Simulation summary

Calculations on H interstitial in amorphous In-Sn-Zn-O (In:Sn:Zn = 3:1:2) with HSE06 (relaxed in HSE06) (remark: a learned potential made the glass; not checked against measurements; the RPA puts such levels lower in energy) yield a σ[ε(+1/-1)] across samples (lowest-energy site for each q, only the hydride for q = -1) of 0.09 eV.